DFT results

crystal	space group	theory	wavelength (dip in reflectance) [nm]	reflectance (dip in reflectance) [%]
Sn4Ni3	C2/m, monoclinic	r²SCAN	460	50